formula, space group, functional, remark, hole effective mass mh* harmonically averaged over directions [m0]
BaSrZr2O6, I-42m, AM05, doubtful, 2.712